Compound  Symmetry  Case  experiment  Method  Remark  E_vac − E_CBM [eV]
monoclinic lead bismuth vanadium oxide PbBiVO₅(111̄)  C2/m, no. 12  outermost layer Pb, subsurface O, from the bulk band edges  -  r²SCAN  -  2.85
monoclinic barium nickel sulfide BaNi₂S₄(001)  P2₁/m, no. 11  outermost layer Ba (out of BaS), subsurface S (out of BaS) and S, from the bulk band edges  -  r²SCAN  -  2.17
orthorhombic rubidium uranium fluoride Rb₂UF₆(021)  Cmcm, no. 63  outermost layer F, subsurface Rb and 2 F, from the bulk band edges  -  r2SCAN+U  -  2.69
orthorhombic Hg(OH)F(100)  P2₁2₁2₁, no. 19  outermost layer H, subsurface O, F and 2 Hg, from the bulk band edges  -  HSE06  -  4.83
C16H8In2O10  I4122  (100) surface, ending in H (out of In2H) over half a plane of H2O4, 2 O, 2 In (out of In2H) and 2 C, from the bulk band edges  -  r2SCAN+rVV10  -  3.01
serrabrancaite (MnPO₄·H₂O)  -  (111) face, outermost layer O, subsurface O, from the bulk band edges  -  r2SCAN+U  -  5.88
monoclinic Na₂UTe₂O₁₀(201̄)  C2/m, no. 12  outermost layer O, subsurface Na, from the bulk band edges  -  r²SCAN  -  5.17
rhombohedral strontium yttrium iron oxide Sr₃YFeO₆(101̄1)  R3̄c, no. 167  outermost layer a half-occupied layer of Fe, subsurface O, from the bulk band edges  -  HSE06  -  2.00
monoclinic RbUO₃Cl(101)  P2₁/m, no. 11  outermost layer Cl (out of UCl), subsurface O, U (out of UCl) and O, from the bulk band edges  -  r²SCAN  -  5.42
orthorhombic cadmium beryllium oxide Cd₂BeO₃(100)  Cmc2₁, no. 36  outermost layer BeO, subsurface O, from the bulk band edges  -  HSE06  -  5.37
type-II clathrate Ge(100)  -  outermost layer 2 Ge, subsurface 4 Ge, from the bulk band edges  Ge (diamond, Fd-3m): electron affinity 4.1 eV (300 K)  HSE06  -  4.23
triclinic BaRuO₄F(010)  P1̄, no. 2  outermost layer O, subsurface O, from the bulk band edges  -  r²SCAN  -  5.82
trigonal barium strontium oxide BaSr₂O₃(101̄1)  P3̄m1, no. 164  outermost layer a half-occupied layer of Ba, subsurface O, from the bulk band edges  -  r²SCAN  -  0.15
Ba3BiRu2O9  C2/c  (001) surface, ending in half a plane of Bi over O, from the bulk band edges  -  HSE06  -  2.37
rhombohedral NdFe₃(BO₃)₄(011̄2)  R32, no. 155  outermost layer a half-occupied layer of O, subsurface FeB, a half-occupied layer of O and O, from the bulk band edges  -  r2SCAN+U  4f levels left out  4.05
hexagonal RbMg(CO₃)F(0001)  P6̄2m, no. 189  outermost layer MgCO₃, subsurface RbF, from the bulk band edges  -  HSE06  -  0.41
tetragonal barium copper oxide BaCu₂O₂(001)  I4₁/amd, no. 141  outermost layer a half-occupied layer of Ba, subsurface O, from the bulk band edges  -  r²SCAN  -  1.59
orthorhombic Sr₂ZnAsP(130)  Cmc2₁, no. 36  outermost layer Sr, subsurface Zn, from the bulk band edges  -  r2SCAN+rVV10  -  2.04
tetragonal magnesium tin oxide Mg₂SnO₄(100)  P4₁22, no. 91  outermost layer Mg (out of Mg₂O₂), subsurface 2 O, from the bulk band edges  -  r²SCAN  -  2.43
IrAsS4  C2/m  (100) surface, ending in S over S and IrAs, from the bulk band edges  -  HSE06  -  5.47
γ-MnP₄(110)  -  outermost layer P, subsurface P, P, P and MnP₂, from the bulk band edges  -  HSE06  -  4.12
trigonal barium niobium vanadium oxide BaNbVO₆(101̄0)  P3, no. 143  outermost layer a half-occupied layer of BaO₂, subsurface Nb, from the bulk band edges  -  r²SCAN  -  3.67
orthorhombic cesium zinc fluoride Cs₄Zn₃F₁₀(010)  Cmce, no. 64  outermost layer CsF, subsurface Zn, from the bulk band edges  -  HSE06  -  0.10
Ba3SrIrO6  R-3c  (02-21) surface, ending in O (out of BaSrO2) over O, Ba, Ir, Ba, O, O, BaSrO2 and O, from the bulk band edges  -  HSE06  -  2.49